Calculated properties

crystal  space group  case  experiment  functional  remark  result
GaAlP2  #160  -  -  PET-OMAD-S (machine-learned potential)  -  shear modulus (Hill average) 39.23 GPa; Young's modulus (Hill average) 100.1 GPa; elastic constant C11 132.6 GPa; elastic constant C12 49.16 GPa; elastic constant C13 36.30 GPa; elastic constant C33 161.2 GPa
chalcopyrite ZnGeN2  -  under biaxial strain of -0.5% in the (001) plane  -  PET-OMat-S+D3(BJ) (machine-learned potential)  -  energy relative to the unstrained cell 0.406 meV/atom; mean in-plane stress, positive in tension -1.155 GPa
CsCl-type CoGa  -  under biaxial strain of +1% in the (111) plane  -  LAK  -  density of states within about 0.2 eV of the Fermi level 0.599 states/eV per atom; mean Fermi velocity 2.379 10⁵ m/s; energy relative to the unstrained cell 2.881 meV/atom; mean in-plane stress, positive in tension 3.273 GPa
Mg5ZnO6  #157  -  -  HSE06+BSE  -  refractive index at 589 nm with excitons 1.807
YAgZn2  #225  -  -  HISS+SOC  -  calculated band gap 0.0 eV
Cd3ZnTe4  P3m1  -  -  PBEsol  doubtful  mean electronic relative permittivity 8.778; mean lattice thermal conductivity at 300 K 3.900 W/(m K); lattice thermal conductivity across the c axis at 300 K 3.935 W/(m K); lattice thermal conductivity along the c axis at 300 K 3.828 W/(m K); mean lattice thermal conductivity at 300 K with a single isotope of each element 3.966 W/(m K); long-wavelength refractive index (mean over directions) 2.963
CoNi2AgAl4  P4/mmm  -  -  PBEsol  -  energy of formation -0.5 eV per atom
Ta2VNi  #123  -  -  PBEsol  -  elastic constant C13 164.4 GPa; elastic constant C33 299.6 GPa; elastic constant C44 66.54 GPa; Poisson's ratio (Hill average) 0.373; longitudinal speed of sound in a polycrystal 4.705 km/s; transverse speed of sound in a polycrystal 2.119 km/s
Ge3C  #44  -  -  LDA  doubtful: it includes the strain energy of another functional's geometry  energy of mixing from Ge and C in the P63/mmc structure 413.2 meV/atom
Fr3CsPt2H4  Amm2  -  -  HSE06  -  lowest optical phonon at the zone centre (negative if imaginary) 20.61 cm⁻¹
In5PAs4  #119  -  -  HSEsol  -  calculated smallest direct gap 0.407 eV
Cd3ZnS3Te  #160  -  -  PBEsol  -  lowest optical phonon at the zone centre (negative if imaginary) 46.32 cm⁻¹
CaAl3  Fm-3m  -  -  PBEsol  without LO-TO splitting  top optical phonon 274 cm⁻¹
HgCd6SeTe6  #160  -  -  TM  doubtful: it includes the strain energy of another functional's geometry  energy of formation -0.3 eV per atom
AsTe2  #12  [001]–[010] shear strain: +3%  -  PBEsol  -  energy relative to the unstrained cell 0.590 meV/atom; shear stress 0.338 GPa
W2B3  Imm2  -  -  PBEsol  -  density of states within about 0.2 eV of the Fermi level 0.262 states/eV per atom; shear modulus (Hill average) 239.5 GPa; Young's modulus (Hill average) 582.8 GPa; Poisson's ratio (Hill average) 0.217; longitudinal speed of sound in a polycrystal 6.921 km/s; transverse speed of sound in a polycrystal 4.162 km/s
InGa3Sb2As2  #6  -  -  SG4  -  highest zone-centre vibration of the computed cell 245.7 cm⁻¹; energy of mixing from InGa3Sb4 and InGa3As4 in the Pm structure 23.76 meV/atom
Si2N2O  #36  -  formation enthalpy -887.5 kJ/mol (sinoite, 298.15 K)  OFR2  -  energy of formation -1.7 eV per atom
RbCaSbI6  P312  -0.75% biaxial strain in the (0001) plane  -  DD-r²SCANH  -  calculated smallest direct gap 4.178 eV
Sr2SeTe  #160  -  -  SevenNet-l3i5 (machine-learned potential)  -  energy relative to the P4/mmm structure 14.51 meV/atom
CaPbTi2O6  #25  -  -  MACE-MPA-0 (machine-learned potential)  -  shear modulus (Hill average) 41.96 GPa; Young's modulus (Hill average) 106.7 GPa; Poisson's ratio (Hill average) 0.272; longitudinal speed of sound in a polycrystal 5.034 km/s; transverse speed of sound in a polycrystal 2.818 km/s; elastic Debye temperature 389.4 K
Cu2AgAl3O6  #12  -  -  vdW-DF-cx  -  mean electron mass 0.59 electron masses
monoclinic Cu2SiS3  #9  under biaxial strain of -1.5% in the (001) plane  Cu2SiS3 (low-temperature form, Cc): a = 5.29, c = 10.156 Å (298 K, on the paper's own axes); unstrained Cu2SiS3 (low-temperature, Cc): density 3.63 g/cm³  r2SCAN  -  lattice constant a 6.213 Å; lattice constant b 10.94 Å; lattice constant c 6.340 Å; density 4.073 g/cm³; mean distance to the nearest neighbour 2.163 Å; shortest distance from Si to its first shell of neighbours 2.089 Å
In3Ga3Sb2As2P2  #8  -  -  HSE12  -  mean electron mass 0.07 electron masses